When a surface As atom (bonded to 2 Ga, and to O of the adsorbate; 0.2 Å above the adsorbate-free surface's top heavy atom) beside intact adsorbed RuO4 on bare GaAs(110) (coverage 0.74 per nm²) is calculated with HSE06 ΔSCF on r2SCAN+rVV10 geometries (remark: its lab check passed, but had no case like this; partly dissociated, with a bond stretched by over 18%; its calibration, in a metal, may not carry over; a bond of the surface opens), the As 3d5/2 BE (vs. E_vac of the adsorbate-free surface, one-point calibration to experiment) is 46.25 eV.